monoclinic Ga₂O₃, Nb-for-Ga substitution, charge +1, spin 1/2, on the Ga site with 6 O at a mean 2.00 Å, about Cs symmetry, nucleus: Ga with 4 O at 1.82 to 1.88 Å, 3.49 Å from the atom with the most spin, mean of 2 alike | r2SCAN on HSE06 geometries | e²qQ/h for ⁶⁹Ga 18.2 MHz | site spin magnetisation (Voronoi-cell integration) 0.001 electrons
wurtzite GaN, S-for-N substitution complexed with a missing Ga atom, charge +1, spin 3/2, about C3v symmetry, nucleus: Ga with 4 N at 1.93 to 1.94 Å, 1.94 Å from the atom with the most spin, mean of 3 alike | hybrid DFT (HSE06) (remark: the ground state is unsure) | e²qQ/h for ⁶⁹Ga 11.0 MHz | η_EFG 0.16 | site spin magnetisation (Voronoi-cell integration) -0.001 electrons | s-projected spin magnetization within the atom's PAW sphere -0.005 electrons | p-orbital spin population in the atom's PAW sphere -0.009 electrons | d-orbital spin population in the atom's PAW sphere 0.010 electrons